Computed values

At the r²SCAN+rVV10 level, silicon and cerium co-doped HfO2, antipolar orthorhombic phase (Pbca), at 3.12% and 3.12% of cation sites, respectively (zero external stress, random alloy modelled by one Hf30SiCeO64 SQS) shows a mean Bader charge of Si of 3.27 e, a mean Bader charge of Hf of 2.73 e, a mean Bader charge of Ce of 2.41 e and a mean Bader charge of O of -1.37 e.